Simulation summary

crystal  symmetry  system  method  mean-field Curie temperature by the fit to orders in HSE06 [K]  Curie-Weiss temperature by the fit to orders in HSE06 [K]  magnon bandwidth by the fit to orders in HSE06 [meV]  spin-wave stiffness by the fit to orders in HSE06 [meV Å²]  experimental value
Mg1 Mn2 O6 Sn1  R3  transition: Curie  HSE06 fit to orders  149  132  41  45  -
perovskite gadolinium manganite  -  transition: Curie  HSE06 fit to orders  83  -26  23  33  Curie-Weiss temperature = -34.4 K (orthorhombic perovskite, polycrystal, Curie-Weiss fit of susceptibility)